First-principles data

With r2SCAN, we obtain for the (010) surface of cotunnite-type calcium hydride (3.6 Å thick) an ionization potential of 5.74 eV.
Calculations on the (110) surface of ZnBeO2 (space group I-42d) (9.1 Å thick) with PBEsol yield an ionization potential of 6.40 eV.
With LDA, we obtain for a thin film exposing the (11-20) face of BAlN2 (~9 Å thick, indexed on the ordered crystal's axes) an ionization potential of 5.42 eV.
Calculations on the (100) surface of BeLiAs (space group P4/nmm) (9.4 Å thick) with PBE yield an ionization potential of 4.21 eV.
Calculations on a sheet of 1T-SnSe2 (space group P-3m1) (2 layers) with HSE06@PBE yield an ionization potential of 6.36 eV.
With PBEsol, we obtain for the (100) surface of AlGa2P3 (space group I-4m2) (7.7 Å thick) an ionization potential of 5.50 eV.
With r2SCAN+D3(BJ), we obtain for a two-dimensional structure of Sb3GaSeS3Te2 (space group Cm) (2-layer stack) (remark: doubtful) an ionization potential of 5.78 eV.
Calculations on a sheet of Bi5SbTe3Se6 with PBEsol (remark: doubtful) yield an ionization potential of 5.38 eV.